Task: estimate the a mean-field microkinetic model on optB88-vdW//rev-vdW-DF2 (worse than guessing on published processes) result for the CpNi(η³-C3H5)/Si2H6 thermal ALD process for NiSi on Ni/Si-terminated NiSi(111) (doses: 10 Pa for 2 s then 100 Pa for 10 s, with 5 s purges) (remark: this model missed its lab check; the model has no sink for the precursor's carbon, so any that stays limits growth; no growth of NiSi, with solid C favoured; that may be false, as this functional puts deposition too far uphill; not yet steady).
Answer: net Ni gain per ALD cycle at a substrate temperature of 100 °C 0.00 atoms/nm², net Si gain per ALD cycle at a substrate temperature of 100 °C 0.00 atoms/nm², net Ni gain per ALD cycle at a substrate temperature of 200 °C 0.0096 atoms/nm², net Si gain per ALD cycle at a substrate temperature of 200 °C 0.019 atoms/nm², net Ni gain per ALD cycle at a substrate temperature of 300 °C 0.021 atoms/nm² and net Si gain per ALD cycle at a substrate temperature of 300 °C 0.042 atoms/nm²

Q: What does a mean-field microkinetic model on optB88-vdW//rev-vdW-DF2 (worse than guessing on published processes) give for thermal atomic layer deposition of NiSi2 from sequential pulses of Ni(Me-amd)2, SiH4 and H2 on the Si-terminated NiSi2(111) surface (doses: 10 Pa for 2 s then 100 Pa for 10 s then 100 Pa for 10 s, with 5 s purges, Me-amd: N,N'-dimethylacetamidinate) (remark: this model missed its lab check; growth from the precursor alone may be false; the precursor already loosens a ligand as it lands; the model has no sink for the precursor's carbon, so any that stays limits growth; saturation is unsure, as dense layers rebuild the surface; self-limited growth, off the film's composition, with solid C favoured)?
A: The net Ni gain per ALD cycle at a substrate temperature of 300 °C is 2.5 atoms/nm² and the net Si gain per ALD cycle at a substrate temperature of 300 °C is 1.1 atoms/nm².

Task: estimate the a mean-field microkinetic model on r²SCAN+rVV10//rev-vdW-DF2 (worse than guessing on published processes) result for thermal ALD of Ni2Si on Ni-terminated δ-Ni2Si(100) (axes b < a < c) from Ni(iPr-amd)2, then SiCl4, then H2 (doses: 10 Pa for 2 s then 100 Pa for 10 s then 100 Pa for 10 s, with 5 s purges, iPr-amd: N,N'-diisopropylacetamidinate) (remark: this model missed its lab check; growth from the precursor alone may be false; the model has no sink for the precursor's carbon, so any that stays limits growth; no growth of Ni2Si, with solid Si3N4 favoured; that may be false, as this functional puts deposition too far uphill).
Answer: net Ni gain per ALD cycle at a substrate temperature of 200 °C 0.14 atoms/nm² and net Si gain per ALD cycle at a substrate temperature of 200 °C 0.082 atoms/nm²